Calculated properties

HISS run on monoclinic hafnia (P2₁/c), defect pair of Ba at the Hf position and F at the O position, on the O site with 3 Hf neighbours at a mean 2.08 Å, net spin 0 μB at charge +1 and 1 μB at charge 0 (remark: a lower electronic state was found; one charge is never the lowest (negative U); the host also self-traps holes; such values missed their lab check) finished: Franck-Condon photoionization energy for hole release from charge +1 = 6.47 eV
r²SCAN run on InGaZnO4 (P2/m), Li on Zn's site next to N on O's site, with its cations ordered, on the O site with 2 Ga + 2 Zn neighbours at a mean 1.99 Å, net spin 1 μB at charge +3 and 2 μB at charge +2, in a metastable form at charge +2 (remark: one charge is never the lowest (negative U); such energies were too low in their lab check) finished: E_opt (vertical), electron photoionization to the conduction band from charge +2 = 1.65 eV, vertical photoluminescence energy for hole capture at charge +2 = 0.14 eV
HISS run on ordered Hf₀.₅Zr₀.₅O₂ (Pc), Ta at the Hf position, net spin 1 μB at charge -2 and 0 μB at charge -3 (remark: one charge is never the lowest (negative U); a lower electronic state was found; such values missed their lab check) finished: E_opt (vertical), electron photoionization to the conduction band from charge -3 = 1.89 eV
DD-r²SCAN run on hexagonal lanthana, N at the O position, net spin 1 μB at charge +6 and 0 μB at charge +5, in a metastable form at charge +5 (remark: it has rearranged away from the named sites; one charge is never the lowest (negative U); an unsure charge correction; the host also self-traps holes; such values missed their lab check) finished: Franck-Condon photoionization energy for hole release from charge +6 = 2.61 eV
r²SCAN run on anatase titania, Zn at the Ti position, net spin 1 μB at charge -1 and 0 μB at charge -2 (remark: one charge is never the lowest (negative U); the host also self-traps holes; such energies were too low in their lab check) finished: Franck-Condon photoionization energy for hole release from charge -1 = 1.56 eV
r²SCAN run on cubic yttria (Ia3̄), Cl at the O position, net spin 1 μB at charge 0 and 2 μB at charge -1 (remark: such energies were too low in their lab check) finished: E_opt (vertical), electron photoionization to the conduction band from charge -1 = 1.47 eV
HISS run on wurtzite beryllia, B at the Be position, net spin 0 μB at charge +1 and 1 μB at charge 0 (remark: one charge is never the lowest (negative U); such values missed their lab check) finished: E_opt (vertical), electron photoionization to the conduction band from charge 0 = 5.99 eV, vertical photoluminescence energy for hole capture at charge 0 = 4.86 eV
DD-r²SCAN run on alpha-aluminum oxide, F at the O position, net spin 0 μB at charge +1 and 1 μB at charge 0 (remark: one charge is never the lowest (negative U); such values missed their lab check) finished: E_opt (vertical), electron photoionization to the conduction band from charge 0 = 3.77 eV, vertical photoluminescence energy for hole capture at charge 0 = 6.38 eV